r2SCAN+rVV10 gives NdMoBO₆ (space group P2₁) a shear elastic modulus of 44 GPa and an elastic modulus (E) of 117 GPa. r2SCAN meta-GGA gives delta-PtBi₂ a shear elastic modulus of 32 GPa and an elastic modulus (E) of 86 GPa.